First-principles data

Task: estimate the PBE result for a neutral C vacancy (next to 5 Hf and 1 Ti) in Hf3TiC2N2 [P4mm] (32-atom cell).
Answer: density of states within about 0.4 eV of the Fermi level 0.308 states/eV per atom

Task: estimate the PBE result for a gallium-on-silicon substitution (GaSi) in C40 TaSi₂ [P6₂22] (5.56% Ga).
Answer: density of states within about 0.4 eV of the Fermi level 0.289 states/eV per atom

Task: estimate the PBEsol result for Ga substituting for Au in Pt2AuAg [P2/m] (12.5% Ga).
Answer: density of states within about 0.4 eV of the Fermi level 0.515 states/eV per atom

Task: estimate the r2SCAN+D3(BJ) result for ZnAg3 [P63/mmc].
Answer: density of states within about 0.4 eV of the Fermi level 0.263 states/eV per atom

Task: estimate the PBEsol result for neutral hydrogen at an interstitial site (Hᵢ) in MgGa₃ [P6₃/mmc] (24-atom cell) (remark: doubtful).
Answer: density of states within about 0.4 eV of the Fermi level 0.399 states/eV per atom

Task: estimate the PBE result for a neutral silicon-on-carbon antisite (SiC) (4-fold site) in TaSiC₂ [P6₃mc] (32-atom cell).
Answer: density of states within about 0.4 eV of the Fermi level 0.346 states/eV per atom

Task: estimate the LAK result for GeSi₂C₂Sn [P3m1].
Answer: density of states within about 0.4 eV of the Fermi level 0.096 states/eV per atom

Task: estimate the r2SCAN+SOC result for a neutral zirconium-on-hafnium antisite (ZrHf) in Hf₃ZrNb₄N₈ [P6̄m2] (32-atom cell).
Answer: density of states within about 0.4 eV of the Fermi level 0.358 states/eV per atom